DFT results

Within r2SCAN meta-GGA, an O atom (bonded to 2 Ga and 2 Zn; 2.86 Å from the defect) at an O vacancy holding two H (charge 0; as two H on metals; the missing O was bonded to 3 In and 1 Ga; nearest metals Ga at 1.9 Å, In at 2.3 Å, In at 2.6 Å, In at 2.6 Å and Ga at 3.3 Å) in non-crystalline In–Ga–Zn oxide with [In]:[Ga]:[Zn] = 2:1:2 (remark: not checked against measurements; a learned potential made the glass; with the core hole its sign may differ) is found to have an initial-state contribution to the O 1s binding energy shift from the average over O atoms in the defect-free film of 0.50 eV and a ΔEB(O 1s, initial state) with respect to the same site in the defect-free cell of 0.06 eV.

atomic Cl adsorbed on Al-terminated θ-CuAl2(001) precovered with 21.9 Cu per nm² (cell cross-section 1.46 nm^2) was studied in r²SCAN+rVV10//rev-vdW-DF2 (remark: the same calculation in rev-vdW-DF2 missed its lab check on clean surfaces; the surface itself rearranges; the layer rearranges into a lower form than its reference; the layer has a lower arrangement that the search missed; the layer is metastable), where its adsorption energy E_ads (negative = bound) equals -4.18 eV and its ΔE_ads relative to the clean surface (positive = weaker adsorption) equals -0.27 eV.